Simulation summary

YSbCu2Te4 (P2/m)
functional: evGW@r²SCAN
theoretical direct gap Eg,dir: 1.580 eV
median of the energy distribution of optical transitions: 3.382 eV

NiPtIr12 (P-1)
functional: DFT-HSE06
mean atomic volume: 13.9 Å³ per atom

Mg2SiSe4 (P-3m1)
functional: DFT-PBEsol
remark: without LO-TO splitting
maximum zone-center phonon frequency (no LO-TO splitting): 455 cm⁻¹

PbClI (Pnma)
functional: DFT (LDA)
average electron effective mass: 0.36 m₀

NaCd2InS4 (Fmm2)
functional: SevenNet-l3i5 (machine-learned potential)
mean atomic volume: 26.7 Å³ per atom

IrCoNi4Al6 (I4mm)
functional: DFT-r2SCAN
elastic stiffness constant C33: 253.9 GPa
elastic stiffness constant C44: 139.2 GPa
ν_VRH: 0.302
aggregate compressional wave velocity VP: 6.399 km/s
aggregate shear-wave velocity VS: 3.407 km/s
θD from elastic constants: 494.9 K

Au2InPd7Sn2 (Cm)
functional: v2-sregTM
DOS near EF (about ±0.4 eV): 0.424 states/eV per atom

CrB-type ScSi, biaxially strained by +3% in the (100) plane
functional: DFT (LDA)
theoretical VBM–CBM gap: 0.00 eV
observed: unstrained ScSi (Cmcm): band gap 0 eV (metallic, no gap)

In3GaAl2Sb5P (Cm)
functional: PBEsol0
theoretical direct gap Eg,dir: 1.352 eV
median of the energy distribution of optical transitions: 4.314 eV

C4F4S3 (P-1)
functional: rVV10
remark: without LO-TO splitting
maximum zone-center phonon frequency (no LO-TO splitting): 1466 cm⁻¹

Be2Zn3S5 (R3m), +2.4% [0001] uniaxial strain
functional: DFT-PBEsol
E(ε) − E(0): 4.364 meV/atom
σ (uniaxial, tension positive): 3.517 GPa

YRhH6 (R-3m)
functional: DFT-r2SCAN
elastic stiffness constant C33: 135.6 GPa
elastic stiffness constant C44: 37.71 GPa
ν_VRH: 0.254
aggregate compressional wave velocity VP: 5.410 km/s
aggregate shear-wave velocity VS: 3.109 km/s
θD from elastic constants: 509.7 K

CaTl2MoWO8 (R3m)
functional: r²SCAN50
theoretical direct gap Eg,dir: 7.155 eV

Sn8Ge3Pb5 (Pm)
functional: DFT-r2SCAN
mean atomic volume: 34.9 Å³ per atom

Mn3IrRhSe8 (Cm), pressurized to 4 GPa
functional: DFT-PBEsol
remark: not the ground state
theoretical VBM–CBM gap: 0.00 eV

PbHgSe2 (Amm2), pressurized to 4 GPa
functional: r²SCAN+rVV10
cell length a: 4.331 Å
b lattice parameter: 3.902 Å
cell parameter along the c axis: 11.49 Å
crystal density: 9.679 g/cc
avg. NN distance rNN: 2.805 Å
shortest Se–neighbor distance in the first coordination shell: 2.690 Å

In3GaP3As (P3m1)
functional: DFT-PBEsol
mean atomic volume: 24.7 Å³ per atom

La5AgS8 (I-4), +0.8% biaxial strain in the (100) plane
functional: MACE-MPA-0 (machine-learned potential)
mean atomic volume: 23.9 Å³ per atom

Co2Ni3Pt5Cu6 (P1), P1 order with 62% unlike pairs
functional: DFT-PBEsol
formation energy per atom: -0.02 eV per atom

Ti2VAu (P42/mmc)
functional: DFT-r2SCAN
formation energy per atom: -0.29 eV per atom

Fe4Pt3Ni2 (C2/m), lattice fixed to that of Fe4Pt3Pd2
functional: DFT-PBEsol
net spin moment: 1.56 Bohr magnetons per atom

Sn5SSe5Te4 (P3m1), +2% biaxial strain in the (0001) plane
functional: rev-vdW-DF2
mean atomic volume: 28.2 Å³ per atom

Gd2Si2O7 (C2/m)
functional: PBEsol+SOC
remark: doubtful
harmonic mean of the directional hole effective masses: 1.265 m₀

GeSn3TeSe3 (Imma), 50% unlike-species pairs, Imma ordering
functional: PET-OMAD-S (machine-learned potential)
θD from elastic constants: 221.5 K

HfTiSn4Al6 (I-42m)
functional: r²SCAN+D3(BJ)-ATM
mean atomic volume: 19.5 Å³ per atom

RhPt5 (P4/mmm), biaxially strained by +1.5% in the (001) plane
functional: DFT-PBEsol
DOS near EF (about ±0.2 eV): 1.796 states/eV per atom
E(ε) − E(0): 6.102 meV/atom
average in-plane stress (tensile positive): 4.206 GPa

InSe2 (P1)
functional: LAK
theoretical VBM–CBM gap: 1.10 eV

Mg2HgCdSe4 (P3m1)
functional: LDA (VWN)
theoretical VBM–CBM gap: 0.42 eV

CaO2 (Pa-3)
functional: TM
remark: doubtful
average electron effective mass: 5.39 m₀

VZrCN (R3m), +1% [0001] uniaxial strain
functional: DFT-r2SCAN
cell length a: 3.112 Å
cell parameter along the c axis: 15.32 Å
crystal density: 6.522 g/cc
avg. NN distance rNN: 2.165 Å
shortest V–neighbor distance in the first coordination shell: 2.105 Å
maximum distance from V to its first-shell neighbors: 2.179 Å

YFeO3 (R-3c)
functional: DFT-r2SCAN
net spin moment: 0.99 Bohr magnetons per atom

BaSrZnLaTe4 (P2/m)
functional: MS0
DOS near EF (about ±0.2 eV): 0.528 states/eV per atom